Calculated properties

Compound; System; Theory; Remark; log10 of the rate constant of the reverse reaction in s⁻¹ at 250 °C; log10 of the reactive uptake coefficient at 250 °C
bare ruthenium(0001); "reaction HfCl4 → HfCl3* + Cl* at a full inhibitor layer of 2,2,6,6-tetramethyl-3,5-heptanedione (enol) (bound by Hthd → C11H19O2* + ½ H2; 1.9 per nm²), 10 Pa gas pressure, 1.57 nm² cell"; transition-state theory on r²SCAN+rVV10; "not checked against measurements; a higher saddle may lie on the way; other bonds change too; the inhibitors move aside, over an unknown barrier; with estimated vibrations"; 4.5; 0.0